With DFT-r2SCAN, we obtain for chlorine at the Σ5 (001) twist grain boundary in face-centered cubic rhodium (substituting for Rh 0.7 Å from the boundary plane, one solute atom per 0.72 nm²) (remark: this method missed its lab check) a segregation energy from a substitutional site in bulk Rh (negative if bound) of -1.54 eV.
With RPBE, we obtain for Zn at the coincidence interface of Rh(111) with Ta-terminated WC-type TaN(0001) (one solute atom per 1.00 nm², matched at 16:13 surface cells, rotated by 13.9°, TaN strained by 1.5% and 1.5%) (remark: not checked against measurements; an idealized interface, with no sites tried inside the TaN) a segregation energy from a substitutional site in bulk Rh (negative if bound) (most stable site) of -0.16 eV.
With DFT-PBEsol, we obtain for Hf at the Rh(111)/TiN(111) coincidence interface with Ti-terminated TiN (one solute atom per 1.00 nm², matched at 16:13 surface cells, rotated by 13.9°, TiN strained by -0.4% and -0.4%) (remark: not checked against measurements; an idealized interface, with no sites tried inside the TiN) a segregation energy from a substitutional site in bulk Rh (negative if bound) (most stable site) of -0.01 eV.